* aminated monoclinic HfO₂(001) (bridging NH₂: 3.8 nm⁻², bridging OH: 3.8 nm⁻²), C atom (in CO2; bonded to 2 O, and to N of the surface) of reacted CO2 (turned into CH2NO2 (with NH2 from the slab, on Hf)), surface concentration Γ = 0.95 nm⁻²: HSE06 ΔSCF on r2SCAN+rVV10 geometries (remark: its lab check passed, but had no case like this; the surface is metastable, as it has a lower form; other products may be lower; less sure, as electrons probably drifted into a level that the hole pulls down) C 1s binding energy (referenced to the vacuum level of the adsorbate-free surface, calibrated to one measured line) 294.54 eV
* SiO₂(101) (α-cristobalite, single SiOH: 4.9 nm⁻²), C atom (in C5H12CuNO; bonded to 2 H, N and C) of the adsorbed product of the step O-H* + Cu(dmap)2 → O-Cu(dmap)* + Hdmap (dmap = 1-dimethylamino-2-propoxo), surface concentration Γ = 0.61 nm⁻²: PBEsol ΔSCF on r2SCAN+rVV10 geometries (remark: its lab check passed, but had no case like this; the product may have lower forms) C 1s binding energy (referenced to the vacuum level of the adsorbate-free surface, calibrated to one measured line) 291.99 eV
* Si₀.₅Ge₀.₅(100)-(2×1) slab whose dimer atoms each carry one Cl, C atom (in C4H10Al; bonded to 3 H and C; one of 2 alike) of reacted AlEt3 (split into C4H10AlCl (with Cl from the slab, with no bond to the surface) and C2H5 (on Si)), surface concentration Γ = 0.82 nm⁻²: HSE06 ΔSCF on r2SCAN+rVV10 geometries (remark: its lab check passed, but had no case like this; one random arrangement of the alloy; other products may be lower) C 1s binding energy (referenced to the vacuum level of the adsorbate-free surface, calibrated to one measured line) 289.17 eV
* dimerized Ge(100) (2×1) with a monolayer of H, one on each dimer atom, C atom (in C2H6Ga; bonded to 3 H and Ga; one of 2 alike) of reacted GaMe3 (split into C2H6Ga (on Ge) and CH3 (on Ge)), surface concentration Γ = 0.78 nm⁻²: HSE06 ΔSCF on r2SCAN+rVV10 geometries (remark: its lab check passed, but had no case like this; other products may be lower) C 1s binding energy (referenced to the vacuum level of the adsorbate-free surface, calibrated to one measured line) 288.60 eV
* hydroxylated hexagonal La₂O₃(0001) surface at a coverage of 10.0 OH nm⁻², C atom (in C9H24HfN3; bonded to 3 H and N; one of 3 alike) of the adsorbed product of the step O-H* + Hf(NEtMe)4 → O-Hf(NEtMe)3* + HNEtMe, surface concentration Γ = 0.83 nm⁻²: PBEsol ΔSCF on r2SCAN+rVV10 geometries (remark: its lab check passed, but had no case like this; one of several forms of this termination; the surface is metastable, as it has a lower form; the product may have lower forms; a little less sure, as it converged slowly) C 1s binding energy (referenced to the vacuum level of the adsorbate-free surface, calibrated to one measured line) 289.24 eV
* Ru(0001), with a full layer of H in fcc hollows, C atom (in a molecule with no bond to the surface; bonded to N and 2 C) of intact adsorbed aniline, coverage 0.99 per nm²: PBEsol ΔSCF on r2SCAN+rVV10 geometries (remark: its lab check passed, but had no case like this; a charge-transfer final state, so the main line may lie higher) binding energy of the C 1s photoemission line (zero at the Fermi level, calibrated using one measured line) 285.29 eV
* hydroxyl-terminated α-Al₂O₃(0001) at a bridging OH coverage of 15.3 nm⁻², C atom (in C4H13AlN; bonded to 3 H and C) of the adsorbed product of the step O-H* + AlH3(NEtMe2) → O-AlH2(NEtMe2)* + H2, surface concentration Γ = 0.73 nm⁻²: PBEsol ΔSCF on r2SCAN+rVV10 geometries (remark: its lab check passed, but had no case like this; the product may have lower forms) C 1s binding energy (referenced to the vacuum level of the adsorbate-free surface, calibrated to one measured line) 289.44 eV
* bare TiN(100), C atom (in C11H10Co2O5; bonded to O and 2 Co) of the adsorbed product of the step CCTBA → CO* + C11H10Co2O5* (CCTBA dissociates at its Co-C bond), coverage 0.86 per nm²: RPBE ΔSCF on r2SCAN+rVV10 geometries (remark: its lab check passed, but had no case like this; the product may have lower forms) binding energy of the C 1s photoemission line (zero at the Fermi level, calibrated using one measured line) 285.85 eV
* pristine (10-10) facet of β-phase Si₃N₄, C atom (bonded to 3 H and C; C-C 1.53 Å) of intact adsorbed ZnEt2, surface concentration Γ = 0.76 nm⁻²: PBEsol ΔSCF on r2SCAN+rVV10 geometries (remark: its lab check passed, but had no case like this; at best metastable, as a reacted form is lower) C 1s binding energy (referenced to the vacuum level of the adsorbate-free surface, calibrated to one measured line) 289.17 eV
* bare anatase TiO2(101), C atom (bonded to O and 2 C) of intact adsorbed hexafluoroacetylacetone (enol), coverage 0.86 per nm²: PBEsol ΔSCF on r2SCAN+rVV10 geometries (remark: its lab check passed, but had no case like this; at best metastable, as a reacted form is lower) C 1s binding energy (referenced to the vacuum level of the adsorbate-free surface, calibrated to one measured line) 291.90 eV
* bare monoclinic ZrO2(-111), C atom (in C12H10Co2O6; bonded to H, C and 2 Co) of reacted dicobalt hexacarbonyl tert-butylacetylene (rearranged), coverage 0.75 per nm²: PBEsol ΔSCF on r2SCAN+rVV10 geometries (remark: its lab check passed, but had no case like this; other products may be lower) C 1s binding energy (referenced to the vacuum level of the adsorbate-free surface, calibrated to one measured line) 290.08 eV
* adsorbate-free Al(111), C atom (in C6H5CoO; bonded to H, 2 C and Co; one of 5 alike) of the adsorbed product of the step CoCp(CO)2 → Co(C5H5)(CO)* + CO*, surface concentration Γ = 0.91 nm⁻²: RPBE ΔSCF on r2SCAN+rVV10 geometries (remark: its lab check passed, but had no case like this; the product may have lower forms; a charge-transfer final state, so the main line may lie higher) binding energy of the C 1s photoemission line (zero at the Fermi level, calibrated using one measured line) 284.92 eV